Computed values

HSE06+D3(BJ) run on TaW2S5Se [Cm, #8] finished: D(E) averaged from about 0.4 eV below to about 0.4 eV above EF = 0.286 states/eV per atom, Hill shear modulus = 54.73 GPa, VRH-averaged elastic modulus E = 131.5 GPa, Hill-averaged Poisson ratio = 0.201
PBEsol run on tetragonal scheelite BiVO4 [I4_1/a, #88], (1 0 1) face, 14.0 Å thick film finished: ionization energy = 5.99 eV
r2SCAN run on Cd4SSe2Te [Amm2] finished: computed largest energy gap near the Fermi level = 0.630 eV, computed energy separation between the highest filled and lowest empty states = 0.630 eV
PBEsol run on Zr6Ti12O [R-3m, #166] finished: D(E) averaged from about 0.4 eV below to about 0.4 eV above EF = 1.199 states/eV per atom, Hill shear modulus = 34.56 GPa, VRH-averaged elastic modulus E = 94.14 GPa, elastic stiffness c11 = 155.0 GPa, elastic stiffness c12 = 93.12 GPa, elastic stiffness c13 = 84.84 GPa